Calculations on the (10-10) facet of Ba3Si6O12N2 (P-3) (Si termination above O, from the bulk band edges) with DFT-HSE06 yield an electron affinity of 0.54 eV.